formula, symmetry, functional, computed Eg (direct) [eV], computed energy gap including spin-orbit interaction [eV]
RbPb2PuCl8 (rubidium lead plutonium chloride), Pmmm, r2SCAN+rVV10, 0.95, 0.81